DFT results

Be4ZnCd3Se8 [P1] was studied in OFR2 (remark: doubtful: it includes the strain energy of another functional's geometry), where its energy of mixing from BeZnSe2 and BeCdSe2 in the Pna21 structure equals 5.629 meV/atom.